First-principles data

Within r2SCAN, Ge_Ti in a-TiSi (mean over sites) (remark: not checked against measurements; a learned potential made the glass; some hops differ from the host atom's; only 2 sites gave a value; sites were chosen for an easy hop of the host's atom) is found to have a vacancy-mechanism activation energy referenced to Ti self-diffusion, ΔE_m − E_b with E_b positive for attraction of -0.06 eV.